Calculated properties

r2SCAN+rVV10 predicts that g-C<sub>3</sub>N<sub>4</sub> (No. 187) has a formation energy of 0.30 eV/atom. r2SCAN+rVV10 predicts that Bi2PoO2 (I4/mmm) has a formation energy of -0.94 eV/atom. r2SCAN meta-GGA gives Be<sub>11</sub>C<sub>4</sub>N<sub>2</sub> (No. 12) a formation energy of -0.52 eV/atom. DFT (PBE) gives Al<sub>3</sub>LaCa<sub>2</sub> (No. 63) a formation energy of -0.28 eV/atom. r2SCAN meta-GGA predicts that MnO<sub>2</sub>H (No. 7) has a formation energy of -1.68 eV/atom. In the lab, MnO2H (monoclinic, P21/c) shows a formation enthalpy of -577 kJ/mol (298 K). DFT (PBE) predicts that FeBe (Pm-3m) has a formation energy of -0.14 eV/atom. r2SCAN+U predicts that NiMgGe<sub>2</sub>O<sub>6</sub> (No. 15) has a formation energy of -2.05 eV/atom. r2SCAN+rVV10 predicts that MgBrF (No. 59) has a formation energy of -2.66 eV/atom. r2SCAN+rVV10 predicts that VBaN<sub>2</sub>Br (No. 20) has a formation energy of -1.53 eV/atom. r2SCAN+rVV10 gives Al<sub>2</sub>ZnTe<sub>4</sub> (No. 12) a formation energy of -0.50 eV/atom. r2SCAN meta-GGA gives Nb<sub>4</sub>ThC<sub>4</sub> (No. 87) a formation energy of -0.64 eV/atom. r2SCAN meta-GGA predicts that ZrScC<sub>2</sub> (No. 166) has a formation energy of -0.66 eV/atom. DFT (PBE) gives tetragonal GaMnPt<sub>2</sub> a formation energy of -0.52 eV/atom. DFT (PBE) predicts that Ba2TmTaO6 (Fm-3m) has a formation energy of -3.20 eV/atom. LAK gives MgRbP (No. 129) a formation energy of -0.77 eV/atom. r2SCAN meta-GGA gives Mn<sub>5</sub>LiGe<sub>2</sub> (No. 122) a formation energy of -0.16 eV/atom. r2SCAN meta-GGA gives LaF<sub>3</sub> (No. 194) (NM calculation) a formation energy of -4.49 eV/atom. When LaF3 (P-3c1) is measured, the formation enthalpy is -1732 kJ/mol. r2SCAN meta-GGA predicts that Li2Mn3B2O7 (Cc) has a formation energy of -2.24 eV/atom. r2SCAN+U predicts that V<sub>2</sub>AcRbO<sub>6</sub> (No. 123) has a formation energy of -2.72 eV/atom. DFT (PBE) predicts that YLiGe (No. 189) has a formation energy of -0.74 eV/atom. r2SCAN meta-GGA gives CrCs<sub>2</sub>O<sub>3</sub> (No. 63) a formation energy of -1.99 eV/atom. rev-vdW-DF2 gives 2H-WS2 (P63/mmc) a formation energy of -0.89 eV/atom. Experiment gives it a formation enthalpy of -259.4 kJ/mol (hexagonal, 298 K). r2SCAN meta-GGA predicts that Be<sub>2</sub>V<sub>3</sub> (No. 127) has a formation energy of -0.06 eV/atom. rev-vdW-DF2 predicts that SnLa<sub>2</sub>I<sub>2</sub> (No. 166) has a formation energy of -1.23 eV/atom.